Calculated properties

gaseous CHF2CF2CH2F (name: 1,1,2,2,3-pentafluoropropane) was studied in r2SCAN-D4//ωB97X-D3(BJ) (remark: this method's mean absolute error is over its lab check's limit), where its IP_vert equals 11.53 eV. An In atom (bonded to 6 O at 2.12 to 2.34 Å) in amorphous InGaZnO_x (In/Ga/Zn molar ratio 3/1/2) (pristine, quenched model 4) was studied in LAK on r2SCAN geometries (remark: such values missed their lab check, which had only other elements; a learned potential made the glass), where its indium-115 quadrupolar coupling C_Q equals -161 MHz. an isolated pair of neutral Be atoms (lowest electronic state found, spin-unrestricted) was studied in scalar-relativistic r2SCAN, where its ⟨S²⟩ at 0.6 Å equals 2.03, its ⟨S²⟩ at 0.7 Å equals 2.05, its ⟨S²⟩ at 0.8 Å equals 2.07, its ⟨S²⟩ at 0.9 Å equals 2.09, its ⟨S²⟩ at 1 Å equals 2.10 and its ⟨S²⟩ at 1.1 Å equals 2.07. Within HSE06-D3(BJ)//r2SCAN+rVV10, the ligand transfer F* + HBr → Br* + HF, which hands Br to a top Al atom (originally bonded to 3 O and 3 F) on fluorinated alpha-Al2O3(0001), 15.3 F/nm² (surface area of 1.37 nm² per cell) (remark: not checked against measurements) is found to have a ΔE_ads before reaction (negative if bound) of -0.20 eV, a ΔE (separated reactants → separated products) of 1.17 eV, an energy of reaction from the isolated reactants to the adsorbed products, without desorption of 1.08 eV and a reaction energy of the product desorption step of 0.09 eV. S on Si's site next to Sn on Si's site in diamond cubic Si in Fd-3m (net spin 1 μB at charge +1 and 0 μB at charge 0) was studied in HISS, where its ΔQ in the one-dimensional configuration coordinate diagram (+1/0) equals 0.35 amu^½ Å and its maximum ionic displacement between the +1 and 0 charge states equals 0.02 Å. a single Si vacancy at the Si-terminated IrSi(011) surface (MnP type) (most stable bulk-truncated termination) was studied in r²SCAN (remark: this method missed its lab check on pure metals' adatoms; the perfect crystal would probably distort at 0 K; a lower path may exist; the crystal distorts easily, so it may depend on the cell), where its migration energy along [100] equals 2.61 eV. A surface Hf atom (bonded to 5 O, and to F of the adsorbate; 1.1 Å below the adsorbate-free surface's top heavy atom) beside reacted F2 (split into 2 × F (on Hf)) on clean monoclinic HfO2(-111) slab (surface coverage 0.76 nm⁻²) was studied in r2SCAN on r2SCAN+rVV10 geometries (remark: other products may be lower), where its ground-state q_Bader(Hf) equals 2.66 e and its final-state Bader charge of Hf, including the core-hole charge equals 2.81 e. gaseous Ga(iPr)3⁺ (doublet, cation of: triisopropylgallium) was studied in ωB97X-D3(BJ), where its Hirshfeld charge of the gallium atom equals 0.59 e, its least positive Hirshfeld charge on one isopropyl ligand equals 0.04 e, its most positive Hirshfeld charge on one isopropyl ligand equals 0.33 e, its Hirshfeld spin population on the Ga atom equals 0.14, its lowest Hirshfeld spin population on one isopropyl ligand equals 0.06 and its highest Hirshfeld spin population on one isopropyl ligand equals 0.74. Within B3LYP-D4/C-PCM, the first intermediate in the aqueous cleavage of the Si-Ge bond of Si(GeH3)(OH)2-GeH3 (a cluster model of SiGe) by HF (3 further explicit waters, etchant at 1 mol/L, associative path; at this point: adduct) is found to have an internuclear distance of the scissile Si–Ge bond to the leaving group of 2.408 Å, an interatomic distance between Si and F in the new bond of 1.790 Å and a new bond–leaving group bond angle of 87 degrees. Within HSE06, a chromium-for-gallium substitution in monoclinic gallium oxide (charge +1, spin 1, on the Ga site with 6 O at a mean 2.00 Å, about Cs symmetry, nucleus: Cr with 6 O at 1.85 to 2.02 Å, part of the defect and with the most spin) is found to have a Voronoi atomic spin population ρ of 2.016 electrons, an integrated s spin density inside the atomic PAW sphere of 0.020 electrons, an integrated p spin density inside the atomic PAW sphere of 0.023 electrons and a d contribution to the site's PAW-sphere spin magnetisation of 2.000 electrons. Within HSE06 (partly with r2SCAN force constants) + T-matrix and Boltzmann transport, a boron interstitial in aluminum nitride (q = +1, defect density 1×10²⁰ cm⁻³, without phonon-carrier scattering, orientational average) (remark: the same calculation in r2SCAN missed its lab check on dopants that give free carriers; the defect's scattering is probably a little low) is found to have a phonon thermal conductivity at 300 K including only the defect's force-constant perturbation and not its mass of 172 W m-1 K-1. AlH2(N(CH3)2) adsorbed on Al/Ir-terminated IrAl(110) was studied in rev-vdW-DF2 (remark: this method missed its lab check; a bond is so stretched that an adsorbate may be little more than its pieces), where its E_ads (negative if bound) equals -3.66 eV and its formation energy relative to Al(s), CH4(g), NH3(g) and H2(g) equals -1.29 eV.